Computed values

With transition-state theory on optB88-vdW//r2SCAN+rVV10, we obtain for the reaction O-H* + Hf(NMe2)4 → O-Hf(NMe2)3* + HNMe2 (Hf(NMe2)4 = tetrakis(dimethylamido)hafnium) at a full inhibitor layer of aniline (bound by aniline + OH* → C6H6N* + H2O; 4.6 per nm²), less one molecule per cell, on hydroxylated monoclinic HfO2(-111), with 2.3 terminal OH and 2.3 bridging OH per nm² (1.31 nm² cell, gas at 10 Pa) (remark: not checked against measurements; a higher saddle may lie on the way; from a constrained structure, not a true saddle; with estimated vibrations) a log10 of the net rate per site in s⁻¹, ignoring competing reactions (150 °C) of -41.0, a log10 of the net rate per site in s⁻¹, ignoring competing reactions (250 °C) of -34.9 and a log10 of the net rate per site in s⁻¹, ignoring competing reactions (350 °C) of -30.7.
Calculations on the reaction [C2H2N3]* + Ru(EtCp)2 → EtCp* + [C2H2N3]Ru(EtCp)* (Ru(EtCp)2 = bis(ethylcyclopentadienyl)ruthenium) at a full inhibitor layer of 1,2,4-triazole (bound by triazole → C2H2N3* + ½ H2; 5.4 per nm²) on clean (111) facet of Cu (in-plane cell area 1.48 nm², pressure of the gas 10 Pa) with transition-state theory on optB88-vdW//r2SCAN+rVV10 (remark: not checked against measurements; from a constrained structure, not a true saddle; its electronic state is in doubt; the final products' energy is unknown; with estimated vibrations) yield a log10 of the net rate per site in s⁻¹, ignoring competing reactions (150 °C) of -36.1, a log10 of the net rate per site in s⁻¹, ignoring competing reactions (250 °C) of -29.3 and a log10 of the net rate per site in s⁻¹, ignoring competing reactions (350 °C) of -24.7.
With transition-state theory on r2SCAN+rVV10, we obtain for the reaction O-H* + Ru(tmm)(CO)3 → O-Ru(CO)3(tmm·H)* (Ru(tmm)(CO)3 = tricarbonyl(trimethylenemethane)ruthenium) at a full inhibitor layer of (dimethylamino)dimethyl(octyl)silane (bound by SiMe2(nOct)(NMe2) + H* → SiC10H23* + C2H7N; 2.8 per nm²) on amorphous SiO$_{2}$ surface bearing 4.1 OH groups per nm² (in-plane cell area 1.45 nm², pressure of the gas 10 Pa) (remark: not checked against measurements; from a constrained structure, not a true saddle; one patch of a glass that a learned potential made; the final products' energy is unknown; the slab has a lower form; with estimated vibrations) a log10 of the net rate per site in s⁻¹, ignoring competing reactions (150 °C) of -41.5, a log10 of the net rate per site in s⁻¹, ignoring competing reactions (250 °C) of -33.9 and a log10 of the net rate per site in s⁻¹, ignoring competing reactions (350 °C) of -28.7.
Calculations on the reaction Co(iPr-amd)2 → C16H33CoN4* + H* (by C-H scission, with the H going to the surface's N; Co(iPr-amd)2 = bis(N,N'-diisopropylacetamidinato)cobalt) on bare TiN(100) (1.78 nm² cell, gas at 10 Pa) with transition-state theory on r2SCAN+rVV10 (remark: this method missed its lab check on sticking probabilities; the adsorbed molecule has a nearly broken bond; the product can fall back, so it assumes a further step that takes 1 s) yield a log10 of the net rate per site in s⁻¹, ignoring competing reactions (150 °C) of -16.6, a log10 of the net rate per site in s⁻¹, ignoring competing reactions (250 °C) of -13.8, a log10 of the net rate per site in s⁻¹, ignoring competing reactions (350 °C) of -11.8 and a log10 of the net rate per site in s⁻¹, ignoring competing reactions (450 °C) of -10.5.
Calculations on the reaction HfCl4 → HfCl3* + Cl* at a full inhibitor layer of pivalic acid (bound by tBuCOOH → C5H9O2* + ½ H2; 3.8 per nm²), less one molecule per cell, on clean (0001) facet of Ru (in-plane cell area 1.57 nm², pressure of the gas 10 Pa) with transition-state theory on r2SCAN+rVV10 (remark: not checked against measurements; from a constrained structure, not a true saddle; the inhibitors move aside, over an unknown barrier; the rate leaves out the wait in a deeper state, so may be far too fast; the top may be a constrained point on the way into the layer; with estimated vibrations) yield a log10 of the net rate per site in s⁻¹, ignoring competing reactions (250 °C) of -0.5 and a log10 of the net rate per site in s⁻¹, ignoring competing reactions (350 °C) of -0.4.